Calculated properties

tetragonal ZrCoCu2 (space group I4/mmm, tetragonal), neutral Co antisite on the Cu site, 36-atom cell, from the pure elements
functional: DFT-r2SCAN
defect formation energy: 0.29 eV

monoclinic Sc5ZrSb6 (space group C2/m, monoclinic), neutral Sc vacancy defect (site 2 of 3), 48-atom cell, from the pure elements
functional: BEEF-vdW
remark: doubtful: it includes the strain energy of another functional's geometry
defect formation energy: 2.50 eV

hexagonal Na3P (space group P63/mmc, hexagonal), neutral Na vacancy defect (9-fold site), 24-atom cell, P-rich
functional: DFT-r2SCAN
defect formation energy: 0.96 eV

cubic Fe2AlSi (space group Pm-3m, cubic), neutral Fe antisite on the Al site (8-fold site), 32-atom cell, from the pure elements
functional: TM
remark: doubtful: it includes the strain energy of another functional's geometry
defect formation energy: 0.43 eV

tetragonal La2Pt4AlGe3 (space group P-4m2, tetragonal), neutral Pt vacancy defect (site 2 of 3), 30-atom cell, from the pure elements
functional: DFT-HSE06
remark: doubtful: it includes the strain energy of another functional's geometry
defect formation energy: 1.71 eV

Nb4InTe4Se4 (space group F-43m), neutral Nb-on-Se antisite, 52-atom cell, from the pure elements
functional: DFT-HSE06
remark: doubtful: it includes the strain energy of another functional's geometry
defect formation energy: 3.17 eV

monoclinic Ba4PdSeI2 (space group P2/m, monoclinic), neutral Se antisite on the I site (site 1 of 2), 32-atom cell, from the pure elements
functional: DFT-r2SCAN
defect formation energy: -1.01 eV

TlGeI3 (space group Pnma), neutral Tl vacancy, 40-atom cell, from the pure elements
functional: r2SCAN+SOC
remark: doubtful: it includes the strain energy of another functional's geometry
defect formation energy: 1.59 eV

tetragonal ScSi2TaO8 (space group I-4, tetragonal), neutral Si vacancy defect (site 1 of 2), 48-atom cell, from the pure elements
functional: DFT-r2SCAN
defect formation energy: 14.09 eV

Ga2BN3 (space group Imm2), neutral Ga-on-B antisite, 30-atom cell, from the pure elements
functional: DFT-HSE06
remark: doubtful: it includes the strain energy of another functional's geometry
defect formation energy: 0.82 eV

rhombohedral ZnIn2TiO6 (space group R3, rhombohedral), neutral O self-interstitial, 40-atom cell, from the pure elements
functional: r2SCAN+D3(BJ)-ATM
defect formation energy: 1.46 eV

hexagonal ZrTiCSe (space group P63mc, hexagonal), neutral C vacancy defect, 32-atom cell, from the pure elements
functional: r2SCAN+SOC
defect formation energy: 3.29 eV

Sc4IrPd3 (space group P4/mmm), neutral Sc vacancy (next to 8 Pd and 6 Sc), 32-atom cell, from the pure elements
functional: N12
remark: doubtful: it includes the strain energy of another functional's geometry
defect formation energy: 2.59 eV

tetragonal Zn3GaAl12 (space group P4/mmm, tetragonal), neutral Ga antisite on the Al site (site 5 of 5), 32-atom cell, from the pure elements
functional: PET-OMat-S (machine-learned potential)
defect formation energy: 0.08 eV

trigonal Ga9NAs8 (space group P31m, trigonal), neutral As vacancy defect (site 3 of 3), 36-atom cell, from the pure elements
functional: MACE-MPA-0+D3(BJ) (machine-learned potential)
defect formation energy: 2.35 eV

Ca5Al4 (space group C2/m), neutral Al vacancy (next to 2 Al), 36-atom cell, Al-rich
functional: MACE-MPA-0 (machine-learned potential)
defect formation energy: 0.89 eV

tetragonal TiNbAl2 (space group P4/mmm, tetragonal), neutral Ti antisite on the Al site, 32-atom cell, from the pure elements
functional: MS0
remark: doubtful: it includes the strain energy of another functional's geometry
defect formation energy: 0.82 eV

matlockite-type BaFI, neutral F self-interstitial, 24-atom cell, from the pure elements
functional: DFT-r2SCAN
defect formation energy: -1.20 eV

tetragonal SrZn4Ge3 (space group P4/mmm, tetragonal), neutral Ge vacancy defect (5-fold site), 32-atom cell, from the pure elements
functional: r2SCAN+SOC
remark: doubtful: it includes the strain energy of another functional's geometry
defect formation energy: 1.11 eV

hexagonal Hf6RhSn2 (space group P-62m, hexagonal), neutral Sn antisite on the Hf site (13-fold site), 27-atom cell, from the pure elements
functional: BLYP
remark: doubtful: it includes the strain energy of another functional's geometry
defect formation energy: 1.54 eV

tetragonal Pd12AgSn3 (space group P4/mmm, tetragonal), neutral Pd vacancy defect (site 5 of 5), 32-atom cell, from the pure elements
functional: DFT-PBEsol
defect formation energy: 1.20 eV

orthorhombic ScNbB3 (space group Cmcm, orthorhombic), neutral B vacancy defect (site 1 of 3), 50-atom cell, from the pure elements
functional: DFT-HSE06
remark: doubtful: it includes the strain energy of another functional's geometry
defect formation energy: 3.50 eV

monoclinic ordered Ga0.375Al0.625As (space group Cm, monoclinic), neutral Al vacancy defect (site 4 of 4), 32-atom cell, from the pure elements
functional: MACE-MPA-0 (machine-learned potential)
defect formation energy: 3.11 eV

BaMg2LaCo (space group P4/mmm), neutral Mg vacancy, 30-atom cell, from the pure elements
functional: DFT-PBEsol
defect formation energy: 1.40 eV